r2SCAN gives ordered Na2.5Li0.5Sb (No. 123) a volume of 25.1 Å³/atom.